Compound, Symmetry, expt., Functional, Formation energy from the elements [eV per atom]
Co2Ge3O8, "Pmn2_1, no. 31", -, r2SCAN+U, -1.7
CuAl2AsSe2, "I-4m2, no. 119", -, HSE06, -0.7
RbTlGeS3, "C2/m, no. 12", -, r2SCAN+rVV10, -0.8
BaAl2Ti2O8, "P-3, no. 147", -, r2SCAN, -3.3
Sc6AsSe5, C2/m, -, r2SCAN, -1.8
CaLaCoNbO6, Pc, -, HSE06, -2.9
MgAl2SiN4, "I-42m, no. 121", -, r2SCAN+rVV10, -1.5
HoMn2Ge2, "I4/mmm, no. 139", -, r2SCAN, -0.6
Zr3InN, "Pm-3m, no. 221", -, r2SCAN, -1.0
tetragonal Sr2ZnMoO6, -, -, r2SCAN, -2.6
paraelectric LiNbO3, -, "LiNbO3 (hexagonal, R3c): formation enthalpy -1365.2 kJ/mol (298 K)", B3LYP, -2.8
Na2CdSn3O8, "R-3m, no. 166", -, HSE06, -1.6